a-Al₂O₃ functionalized with OH at 7.2 groups/nm², surface Al atom (bonded to 4 O, and to O of the adsorbate; 1.2 Å below the adsorbate-free surface's top heavy atom) beside adsorbed atomic O, at a coverage of 0.90/nm² / r2SCAN+rVV10 (remark: one small patch, and a learned potential made the glass; the surface is metastable, as it has a lower form; at best metastable, as a reacted form is lower; a bond of the surface opens) / minimum Al–O bond length 1.73 Å / longest Al–O bond length 1.94 Å / interatomic distance of the Al-O bond (substrate to adsorbate) 1.93 Å